{"compound": "gas-phase reaction Mo(MeCp)(CO)2(NO) → Mo(MeCp)(CO)(NO) + CO", "method": "PBE0-D3(BJ)", "remark": "this method missed its lab check", "reaction enthalpy for bond cleavage at 298 K [kJ mol⁻¹]": 227.9, "reaction entropy at 298 K and 1 bar [J/(mol K)]": 153}
{"compound": "gas-phase reaction SeMe(SiH3) → SeMe + SiH3", "method": "CCSD(T)//PBE0-D3(BJ)", "reaction enthalpy for bond cleavage at 298 K [kJ mol⁻¹]": 306.1}
{"compound": "gas-phase reaction Se(NHtBu)2 → Se(NHtBu) + NHtBu", "method": "ωB97M-V//PBE0-D3(BJ)", "remark": "not checked against measurements", "reaction enthalpy for bond cleavage at 298 K [kJ mol⁻¹]": 205.4, "ΔG (298 K, 1 bar) [kJ mol⁻¹]": 142, "ΔG (500 K, 1 bar) [kJ mol⁻¹]": 97, "ΔG (700 K, 1 bar) [kJ mol⁻¹]": 53}
{"compound": "gas-phase reaction Ge(NMe2)2(OiPr)2 → Ge(NMe2)(OiPr)2 + NMe2", "method": "PBE0-D3(BJ)", "remark": "not checked against measurements", "reaction enthalpy for bond cleavage at 298 K [kJ mol⁻¹]": 295.1, "reaction entropy at 298 K and 1 bar [J/(mol K)]": 211}
{"compound": "gas-phase reaction Sn(OEt)2 → Sn(OEt) + OEt", "method": "r2SCAN-D4//PBE0-D3(BJ)", "remark": "not checked against measurements", "reaction enthalpy for bond cleavage at 298 K [kJ mol⁻¹]": 326.4}
{"compound": "the gas-phase reaction Ge(acac)2 → Ge(acac) + acac", "system": "acac: acetylacetonato", "method": "ωB97M(2)//PBE0-D3(BJ)", "remark": "not checked against measurements", "reaction enthalpy for bond cleavage at 298 K [kJ mol⁻¹]": 351.5}
{"compound": "gas-phase reaction Te(vinyl)2 → Te(vinyl) + vinyl", "method": "PBE0-D3(BJ)", "remark": "not checked against measurements", "reaction enthalpy for bond cleavage at 298 K [kJ mol⁻¹]": 254.2, "reaction entropy at 298 K and 1 bar [J/(mol K)]": 168}
{"compound": "gas-phase reaction ScPh3 → ScPh2 + Ph", "method": "PBE0-D3(BJ)", "remark": "not checked against measurements", "reaction enthalpy for bond cleavage at 298 K [kJ mol⁻¹]": 332.6, "reaction entropy at 298 K and 1 bar [J/(mol K)]": 196}
{"compound": "the gas-phase reaction SiMe2(OMe)2 → SiMe(OMe)2 + Me", "method": "ωB97M(2)//PBE0-D3(BJ)", "reaction enthalpy for bond cleavage at 298 K [kJ mol⁻¹]": 405.8}
{"compound": "gas-phase reaction BeMe2 → BeMe + Me", "method": "ωB97M(2)//PBE0-D3(BJ)", "remark": "not checked against measurements", "reaction enthalpy for bond cleavage at 298 K [kJ mol⁻¹]": 390.0}
{"compound": "gas-phase reaction Fe(cod)(CO)3 → Fe(cod)(CO)2 + CO", "system": "cod: 1,5-cyclooctadiene", "method": "ωB97M-V//PBE0-D3(BJ)", "remark": "this method missed its lab check; unsure, as CCSD(T) disagrees", "reaction enthalpy for bond cleavage at 298 K [kJ mol⁻¹]": 98.6, "ΔG (298 K, 1 bar) [kJ mol⁻¹]": 48, "ΔG (500 K, 1 bar) [kJ mol⁻¹]": 12, "ΔG (700 K, 1 bar) [kJ mol⁻¹]": -23}
{"compound": "gas-phase reaction TiCl4(PMe3) → TiCl4 + PMe3", "method": "ωB97M-V//PBE0-D3(BJ)", "remark": "not checked against measurements", "reaction enthalpy for bond cleavage at 298 K [kJ mol⁻¹]": 78.1, "ΔG (298 K, 1 bar) [kJ mol⁻¹]": 30, "ΔG (500 K, 1 bar) [kJ mol⁻¹]": -4, "ΔG (700 K, 1 bar) [kJ mol⁻¹]": -38}
{"compound": "gas-phase reaction Ir(dmp)3 → Ir(dmp)2 + dmp", "system": "dmp: 3-dimethylaminopropyl", "method": "ωB97M(2)//PBE0-D3(BJ)", "remark": "not checked against measurements", "reaction enthalpy for bond cleavage at 298 K [kJ mol⁻¹]": 307.6}
{"compound": "gas-phase reaction TeHEt → TeH + Et", "method": "ωB97M(2)//PBE0-D3(BJ)", "remark": "spin-orbit coupling is treated only roughly", "reaction enthalpy for bond cleavage at 298 K [kJ mol⁻¹]": 218.7}
{"compound": "gas-phase reaction WF6(NHMe2) → WF6 + HNMe2", "method": "PBE0-D3(BJ)", "remark": "this method missed its lab check", "reaction enthalpy for bond cleavage at 298 K [kJ mol⁻¹]": 60.1, "reaction entropy at 298 K and 1 bar [J/(mol K)]": 176}
{"compound": "gas-phase reaction Sr(dmap)2 → Sr(dmap) + dmap", "system": "dmap: 1-dimethylamino-2-propoxo", "method": "PBE0-D3(BJ)", "remark": "not checked against measurements", "reaction enthalpy for bond cleavage at 298 K [kJ mol⁻¹]": 404.9, "reaction entropy at 298 K and 1 bar [J/(mol K)]": 218}
{"compound": "gas-phase reaction SnFCl3 → SnCl3 + F", "method": "PBE0-D3(BJ)", "reaction enthalpy for bond cleavage at 298 K [kJ mol⁻¹]": 433.2, "reaction entropy at 298 K and 1 bar [J/(mol K)]": 141}
{"compound": "gas-phase reaction BMe2(NHEt) → BMe2 + NHEt", "method": "ωB97M(2)//PBE0-D3(BJ)", "remark": "not checked against measurements", "reaction enthalpy for bond cleavage at 298 K [kJ mol⁻¹]": 551.7}
{"compound": "gas-phase reaction PtMe2(tmeda) → PtMe(tmeda) + Me", "system": "tmeda: tetramethylethylenediamine", "method": "PBE0-D3(BJ)", "remark": "not checked against measurements", "reaction enthalpy for bond cleavage at 298 K [kJ mol⁻¹]": 305.0, "reaction entropy at 298 K and 1 bar [J/(mol K)]": 180}
{"compound": "the gas-phase reaction AlMeCl2(PH3) → AlMeCl2 + PH3", "method": "ωB97M(2)//PBE0-D3(BJ)", "remark": "this method missed its lab check", "reaction enthalpy for bond cleavage at 298 K [kJ mol⁻¹]": 57.9}
{"compound": "gas-phase reaction Os(PF3)3 → Os(PF3)2 + PF3", "method": "CCSD(T)//PBE0-D3(BJ)", "remark": "a ground state's spin is unsure", "reaction enthalpy for bond cleavage at 298 K [kJ mol⁻¹]": 187.1}
{"compound": "gas-phase reaction Hf(OMe)4(PMe3) → Hf(OMe)4 + PMe3", "method": "ωB97M-V//PBE0-D3(BJ)", "remark": "not checked against measurements", "reaction enthalpy for bond cleavage at 298 K [kJ mol⁻¹]": 47.2, "ΔG (298 K, 1 bar) [kJ mol⁻¹]": 5, "ΔG (500 K, 1 bar) [kJ mol⁻¹]": -27, "ΔG (700 K, 1 bar) [kJ mol⁻¹]": -57}
{"compound": "gas-phase reaction BiMe2(NMe2) → BiMe2 + NMe2", "method": "PBE0-D3(BJ)", "remark": "not checked against measurements", "reaction enthalpy for bond cleavage at 298 K [kJ mol⁻¹]": 171.2, "reaction entropy at 298 K and 1 bar [J/(mol K)]": 180}
{"compound": "gas-phase reaction Mo(CO)5 → Mo(CO)4 + CO", "method": "ωB97M(2)//PBE0-D3(BJ)", "remark": "this method missed its lab check", "reaction enthalpy for bond cleavage at 298 K [kJ mol⁻¹]": 157.4}